{"formula": "loss of a C atom from CH₂C* to the Ru(0001) surface, leaving CH₂* + C*", "xc": "r2SCAN+rVV10//rev-vdW-DF2", "remark": "the same calculation in rev-vdW-DF2 missed its lab check", "reaction barrier measured from the adsorbed reactant [eV]": 1.49}
{"formula": "dissociation step *CH₂NH → *CH₂ + *NH on the (0001) facet of Co", "xc": "optB88-vdW//rev-vdW-DF2", "remark": "the same calculation in rev-vdW-DF2 missed its lab check", "reaction barrier measured from the adsorbed reactant [eV]": 0.85, "transition-state energy relative to the gas-phase reactant [eV]": -0.56}
{"formula": "dissociation step *Si(CH₃)₃ → *Si(CH₃)₂ + *CH₃ on the (110) facet of Mo", "xc": "r2SCAN+rVV10//rev-vdW-DF2", "remark": "the same calculation in rev-vdW-DF2 missed its lab check", "reaction barrier measured from the adsorbed reactant [eV]": 0.50}
{"formula": "RhCl* → Rh* + Cl* on Rh(111)", "xc": "optB88-vdW//rev-vdW-DF2", "remark": "the same calculation in rev-vdW-DF2 missed its lab check", "reaction barrier measured from the adsorbed reactant [eV]": 0.26}
{"formula": "Ir(211): C₂H₆* → 2 CH₃*", "xc": "RPBE//rev-vdW-DF2", "remark": "the reactant is unbound in this method, so this means little", "reaction barrier measured from the adsorbed reactant [eV]": 1.62}
{"formula": "the reaction CH3NH* → CH2NH* + H* on Si-terminated C54-TiSi2(111)", "xc": "RPBE//rev-vdW-DF2", "reaction barrier measured from the adsorbed reactant [eV]": 1.47}
{"formula": "splitting of Al(CH₂CHCH₂)(CH₃)₂* into Al(CH₂CHCH₂)(CH₃)* + CH₃* on the mixed aluminum/nickel-terminated NiAl(110) surface", "xc": "optB88-vdW//rev-vdW-DF2", "remark": "the same calculation in rev-vdW-DF2 missed its lab check", "reaction barrier measured from the adsorbed reactant [eV]": 0.50, "transition-state energy relative to the gas-phase reactant [eV]": -0.80}
{"formula": "dissociation step *CH₃N(CH₂)CHO → *CH₃NCHO + *CH₂ on the (111) facet of Cu", "xc": "rev-vdW-DF2", "remark": "this method missed its lab check", "reaction barrier measured from the adsorbed reactant [eV]": 1.22}